Simulation summary

At the r²SCAN molecular dynamics level, the recoil ejection of Si from the surface of (100)-oriented Si slab with a 2×1 reconstruction and every dimer atom singly terminated by H (kick along the outward normal to the Si atom, which has 4 Si-Si bonds to the surface and lies 2.61 Å below the highest atom, 1.18 nm² cell at 0 K, one trajectory after a recoil of 12.36 eV) shows a restoring force on the silicon atom at t = 55.06 fs of 1.91 eV/Å, a restoring force on the silicon atom at t = 67.73 fs of 1.85 eV/Å, a restoring force on the silicon atom at t = 83.13 fs of 1.36 eV/Å, a restoring force on the silicon atom at t = 105.13 fs of 1.12 eV/Å and a restoring force on the silicon atom at t = 140.33 fs of 0.46 eV/Å.